Computed values

Compound, System, Theory, Remark, Result
H/Si0.5Ge0.5(100)-(2×1) at a coverage of one H on each dimer atom, "etch step H2O2(g) → H2O (near the surface, with no covalent bond to it) + O (on the site's neighbour Ge and a further Ge), with the surface's Ge-Ge parted (the first reaction of H2O2 near the Si-Ge back bond of (*Ge)(*GeH)(*Si)SiH), near the site: one Ge that starts bonded to Si at 2.40, Ge at 2.43, Ge at 2.45 and Ge at 2.45 Å, 1.22 nm² cell", r²SCAN+rVV10, a structure isn't fully relaxed; one random arrangement of the alloy, change in outward dipole moment per cell from the initial surface to the adsorbed products -0.37 e Å
β-Si3N4(0001) with 6.0 NH2 and 6.0 NH per nm², "etch step (*N)2(*NH)SiCl + HCl(g) + H2O(g) → (*N)(*NH)SiCl2 + *NH + H2O(g) (HCl breaking the Si-N back bond (to *N), with H2O as the proton's relay), 1.50 nm² cell", r²SCAN+rVV10, -, "outward surface dipole change per cell from before to after the step, with any gas-phase product removed -0.32 e Å"
"α-quartz SiO2(0001) (bare, siloxane-bridged surface, no silanols)", "etch step (*O)2SiF2 + HF(g) + NH3(g) → (*O)SiF3 + *OH + NH3(g) (HF breaking the Si-O back bond, with NH3 as the proton's relay; once the site has reacted with 2 HF), in-plane cell area of 1.44 nm²", r²SCAN+rVV10, the saddle covers only a later part of the step, dipole change Δμ per cell along the outward surface normal (TS minus starting surface) 0.46 e Å
bare In0.5Ga0.5As(110), "etch step *GaCl2 + HCl(g) → *GaCl2-Cl + H (on 1 As), where Cl is shared with Ga (HCl splitting its H-Cl bond; once the site has reacted with 2 HCl), 1.46 nm² cell", r²SCAN+rVV10, the alloy is an ordered stand-in; the reference surface relaxed to a lower form; the site starts with other ligands than the equation's, change in outward dipole moment per cell from the initial surface to the adsorbed products -0.02 e Å
H-terminated Si(100)-(2×1) with one H per dimer atom, "reaction Si-H* + Ga(NMe2)3 → Si-Ga(NMe2)2* + HNMe2 (ligand exchange on a hydrogen-ended surface), simulation cell of area 1.18 nm²", r²SCAN+rVV10, -, "outward dipole change Δμ per cell (TS − initial surface) 0.87 e Å; Hirshfeld charge Q_Hirsh (reacting Si, TS) -0.05 e; Hirshfeld charge Q_Hirsh (reacting H, TS) 0.00 e; Hirshfeld charge Q_Hirsh (reacting Ga, TS) 0.51 e; Hirshfeld charge Q_Hirsh (reacting N, TS) -0.11 e; outward dipole moment change Δμ per cell after the reaction step, relative to the surface before it, excluding any gas-phase product 0.17 e Å"
4H-SiC(11-20) surface covered with H atoms, "reaction CH4(g) + H* → CH3* + H2(g) (exchange with a surface group; the two bonds swap partners) at a surface Si atom, simulation cell of area 1.07 nm²", r²SCAN+rVV10, -, "outward dipole change Δμ per cell (TS − initial surface) 0.07 e Å; outward dipole moment change Δμ per cell after the reaction step, relative to the surface before it, excluding any gas-phase product 0.06 e Å"
H-terminated Ge(110) (one H per surface Ge atom), "etch step (*Ge)(*GeH)2GeBr + HBr(g) → (*Ge)(*GeH)GeBr2 + *GeH2 (HBr breaking the Ge-Ge chain bond), in-plane cell area of 1.36 nm²", r²SCAN+rVV10, -, "outward surface dipole change per cell from before to after the step, with any gas-phase product removed -0.16 e Å"